r2SCAN+rVV10 predicts that the etch step (*GeF)(*Si)2SiF + HF(g) → (*Si)2SiF2 + *GeHF (HF breaking the Si-Ge dimer bond) on (100) surface of Si₀.₅Ge₀.₅ in the 2×1 reconstruction with one F at each end of every dimer (scission of the 2.47 Å bond at the Si center initially coordinated by one F (1.60 Å), two Si (2.35, 2.36 Å) and one Ge (2.47 Å), 1.22 nm² cell) (remark: its k-points omit Γ, so the gap may be too wide; one random arrangement of the alloy) has a highest occupied level of the slab relative to the vacuum level before reaction of -7.05 eV and a position of the slab's lowest empty level prior to reaction, with the vacuum level set to zero of -5.64 eV.
r2SCAN meta-GGA gives the 90° Shockley partial dislocation in BN (F4̄3m) (b = 1/6⟨112⟩, ξ ∥ ⟨110⟩, (111) glide plane, most favourable core geometry identified, periodic array of dipoles with cores spaced 12 Å) (remark: not checked against measurements) a smallest bond angle in the nitrogen-core dislocation structure of 100 deg, a θ_max at the N core of 120 deg, a minimum relative change in atomic Voronoi volume at the N core, relative to bulk of -5.6 % and a maximum change in atomic Voronoi volume relative to bulk at the N core of 11.0 %.
B2GP-PLYP-D3(BJ)//ωB97X-D3(BJ) predicts that the gas-phase dissociative electron attachment e⁻ + Si(O)MeF → SiMeF + O⁻ (remark: not checked against measurements) has a thermochemical reaction threshold ΔE(0 K) of 4.86 eV.
RPBE ΔSCF on r2SCAN+rVV10 geometries predicts that a C atom (bonded to 3 H and N; C-N 1.35 Å; one of 2 alike) of intact adsorbed ZrCp(NMe2)3 on (111) surface of iridium with 25% of its fcc hollows occupied by oxygen in a 2×2 superstructure (θ = 0.98 nm⁻²) (remark: its lab check passed, but had no case like this) has a C 1s binding energy (referenced to the Fermi level, calibrated to one measured line) of 284.70 eV.
CCSD(T)//ωB97X-D3(BJ) gives the gas-phase dissociative ionization e⁻ + AlH(tBu) → AlH + tBu⁺ + 2 e⁻ (remark: not checked against measurements) a thermochemical reaction threshold ΔE(0 K) of 8.21 eV.
PBE0-D3(BJ) on r2SCAN+rVV10 geometries gives one Cl2 molecule in low-density a-SiO₂ (at one cell's limiting aperture, a ring window of 8 Si and 8 O atoms, centered 2.86 Å from the closest atom of the undeformed glass, nearest contact Cl–O 2.93 Å) (remark: not checked against measurements; the glass is a bond-switching model) a bottleneck energy of the easiest permeation path through the glass, relative to the permeant in vacuum of -0.18 eV and a percolation barrier for diffusion through the glass, measured from the deepest site of 0.34 eV.
LAK ΔSCF on r2SCAN geometries gives a metal with a share of the trapped electrons at an O vacancy holding one H (charge -1; with two electrons trapped on metals) in amorphous InGaO_x (In/Ga = 1/1) (remark: not checked against measurements; a learned potential made the glass; some sites may ionize in a larger cell; most sites are probably less stable than at charge +1) a dispersion (1 s.d.) of gallium 2p core-level shifts among the 4 such sites occupied by gallium of 0.08 eV and a dispersion (1 s.d.) of indium 3d core-level shifts among the 13 such sites occupied by indium of 0.33 eV.
rev-vdW-DF2 gives CF₃C(O)CC(O)CF(O)O* → CF₃C(O)CCO* + OCFO* on Cu(111) a stretched C–C distance of the dissociating bond in the transition state of 1.93 Å, a ν_imag of the transition state (magnitude, slab frozen) of 540 cm-1, a Q_ads^TS (Bader, net) of -1.81 e and a ΔZPE‡ (forward) of -0.05 eV.
r2SCAN meta-GGA predicts that Pt diffusion via vacancies in Ti₅Si₃ (P6₃/mcm) (replacing titanium, with a titanium-site vacancy as its partner) (remark: a lower electronic state may exist) has a transition-state platinum magnetic moment of 0.0 Bohr magnetons, a relaxation volume at the saddle point of -1.1 Å³, a d_min(Pt-Si) at the TS of 2.58 Å and a d_min(Pt-Ti) at the TS of 2.60 Å.
GGA-PBEsol predicts that randomly distributed substitutional Si on Pt sites in PtSi (Pnma) (c = 12.0/100 per lattice site, or 24% relative to Pt sites only) (remark: the perfect host distorts too; the lattice partly rebuilt itself on relaxing; a cell changed shape, which a film might not allow; not fully relaxed) has a typical nearest-neighbour Pt–Pt separation of 2.81 Å, a typical distance d(Pt–Si) to the closest Si atom of 2.41 Å and a typical nearest-neighbour Si–Si separation of 2.41 Å.
one-shot HSE06 on r2SCAN+rVV10 orbitals and geometries predicts that a free-standing wurtzite (P6_3mc) AlN(0001) slab with 6 cation layers (2×2 lateral supercell (A = 33 Å²), F⁻ anions added on the positive polar face and H⁺ cations on the negative one, 2 per face) (remark: not checked against measurements; includes the effect of the field from its faces' net charge) has a surface excess energy per unit area relative to the parent crystal and gaseous HF at 0 K, averaged over both sides of 0.783 J m⁻² and an energy relative to bulk wurtzite (P63mc) and isolated HF at 0 K of 135.8 meV per cation.
DD-PBE0 gives O_i in a-In-Ga-Zn-O (In:Ga:Zn = 3:2:1) (at a site where it rests at charge 0 as a peroxide ion, with O bonded to In at 2.11 Å, In at 2.34 Å, In at 2.56 Å, and O bonded to In at 2.17 Å, In at 2.26 Å, In at 2.31 Å) (remark: a learned potential made the glass; not checked against measurements, and a related check on crystals missed; one site in one model; includes a lasting rearrangement of the glass) a transition level (0/2-) below Ec of 1.34 eV and a transition level (0/2-) above Ev of 2.02 eV.
RPBE//r2SCAN+rVV10 predicts that the reaction Al(hfac)2* + F* + Hhfac(g) → Al(hfac)3* + HF(g) at a top Al atom (originally bonded to 3 F and 3 O) on fluorinated α-Al2O3(0001), with 10.2 F per nm² (in a rebuilt form of the surface, 1.37 nm² cell) (remark: not checked against measurements; a state may be metastable; crowded by its periodic images; the starting site has a lower form; the surface has many rebuilt forms, and lower ones may exist) has a ligand uptake energy (negative = exothermic) of 0.82 eV.
ωB97X-D3(BJ) gives an intermediate in the insertion reaction AlH(CH₃)₂ + SiCl₂ → Al(SiHCl₂)(CH₃)₂ in the gas phase (singlet, containing both reactant and product bonds, off the reaction pathway) a S − ΣS(free reactants) at 298 K, 1 bar of -168.4 J/(mol K), a length of the additional Al-Cl bond between the two reactants of 2.27 Å, an Al–Cl Mayer BO (additional inter-reactant bond) of 0.65 and a Hirshfeld charge of the first reactant fragment of 0.04 e.
HSE06 on r2SCAN geometries gives an O atom (bonded to 2 Ga and 1 Zn; 3.49 Å from the defect) at interstitial H (charge -1; as a hydroxyl; nearest metals Ga at 2.5 Å, Ga at 2.6 Å, Ga at 2.6 Å, In at 2.7 Å and Ga at 3.4 Å) in amorphous In-Ga-Zn oxide (In:Ga:Zn = 1:2:1) (remark: such values missed their lab check; a learned potential made the glass; metals trap two of the electrons, and in HSE06 such forms are almost never as stable as charge +1; includes a lasting rearrangement of the glass) a ¹⁷O C_Q of 5.27 MHz.
BEEF-vdW on rev-vdW-DF2 geometries predicts that an ordered monolayer of the sulfonic acid C12H26O3S (R-SO3H → RSO3* + ½ H2, R = dodecyl) on Ru(0001) (clean surface) (coverage 3.97 molecules nm⁻², 1 per surface cell) (remark: not checked against measurements) has a per-molecule reaction energy ΔEr (from the uncoated surface and gaseous reactant, ΔEr < 0 favorable) of -2.12 eV and a Φ_bare of 5.23 eV.
r2SCAN meta-GGA gives an In atom (bonded to 6 O; 3.84 Å from the defect) at an O vacancy holding one H (charge -1; as H on metal; the missing O was bonded to 2 In and 2 Zn; nearest metals Zn at 1.5 Å, Zn at 2.1 Å, In at 2.5 Å, In at 2.5 Å and In at 2.9 Å) in amorphous InGaZnO_x (In/Ga/Zn molar ratio 2/1/1) (remark: not checked against measurements; a learned potential made the glass; it may ionize in a larger cell; metals trap two of the electrons, and in HSE06 such forms are almost never as stable as charge +1; includes a lasting rearrangement of the glass; without the cell's charged background, about 0.2 eV higher per unit of positive charge; with the core hole its sign may differ) an initial-state contribution to the In 1s binding energy shift from the average over In atoms in the defect-free film of -0.27 eV and a defect-induced initial-state shift in the In 1s binding energy of the same atom of 0.03 eV.
GGA-PBEsol gives an SnS-type monolayer of SnS (at +2% strain along the armchair axis with the other axis held, relaxed from a polar start) (remark: not checked against measurements) an in-plane lattice constant along armchair of 4.170 Å, a lattice period along the zigzag axis of 4.045 Å, a distance between the top and bottom atomic planes of 2.81 Å, an armchair-axis polar displacement δ of the metal atoms of 0.229 Å, an in-plane P_2D of 206 pC/m and a mean effective charge of a metal cation over its polar off-centre shift of 4.8 e.
CCSD(T)//ωB97X-D3(BJ) gives dissociative ionization of gaseous Co(CO)₂(NO) by electron impact to give Co(CO)₂ + NO⁺ + 2 e⁻ (remark: not checked against measurements; some of this molecule's thresholds have a large triples correction) a thermochemical reaction threshold ΔE(0 K) of 10.96 eV.
HSE06 on r2SCAN geometries predicts that an O atom (bonded to 3 Zn at 1.86 to 1.88 Å) in amorphous In-Ga-Zn oxide (In:Ga:Zn = 1:1:4) (defect-free, quenched sample 2) (remark: such values missed their lab check; a learned potential made the glass) has a ¹⁷O C_Q of 4.86 MHz.
LAK ΔSCF on r2SCAN geometries gives an O atom (of a hydroxyl; neighbours Zn at 1.92 Å (which has 3 O), Zn at 2.04 Å (5 O); H at 0.990 Å; 0.99 Å from the defect) at an O vacancy holding two H (charge +2; as one H on metal and a hydroxyl; the missing O was bonded to 1 In, 1 Ga and 2 Zn; nearest metals Ga at 1.9 Å, Zn at 2.0 Å, Zn at 2.2 Å, In at 3.1 Å and Ga at 3.5 Å) in amorphous In-Ga-Zn oxide (In:Ga:Zn = 1:3:6) (remark: a learned potential made the glass; without the cell's charged background, about 0.2 eV higher per unit of positive charge) an oxygen 1s core-level binding energy minus its mean value in the film without defects of 1.14 eV.
RPBE ΔSCF on r2SCAN+rVV10 geometries predicts that a surface Co atom (bonded to 7 Si, and to Al of the adsorbate; 0.5 Å below the adsorbate-free surface's top heavy atom) beside reacted AlH3(NMe3) (split into C3H11AlN (on Co and Si) and H (on Co)) on clean Si-Co-Si trilayer-terminated CoSi₂(111) (θ = 0.91 nm⁻²) (remark: its lab check passed, but had no case like this; other products may be lower) has a ΔEB(Co 2p3/2) relative to the substrate line of 0.09 eV.
rev-vdW-DF2 gives the reaction Al(N(CH3)2)(dmap)* → Al(dmap)* + N(CH3)2* on Al/Ni-terminated NiAl(110) (dmap: 1-dimethylamino-2-propoxide) (remark: this method missed its lab check) a barrier height from the adsorbed reactant to the transition state of 1.05 eV.
r2SCAN+rVV10 gives the etch step *TaCl + *Cl → TaCl2(g) (the Ta is an adatom, and takes Cl from the terrace) on Ta(110) with a terrace Cl coverage of 3.3 nm⁻² (simulation cell with a 1.23 nm² cross-section parallel to the surface) (remark: the open-shell product is less sure) a zero-point vibrational energy correction to the reaction energy, final state the separated products of -0.05 eV.